First-principles data

## ZrO2 in space group Pca2₁ (No. 29), on a (001) polar-phase template at +1% epitaxial strain, each phase in its own minimum-energy orientation
r²SCAN+rVV10 results
remark: not checked against measurements
shortest edge of the pseudocubic cell: 5.033 Å
middle edge of the pseudocubic cell: 5.111 Å
longest edge of the pseudocubic cell: 5.323 Å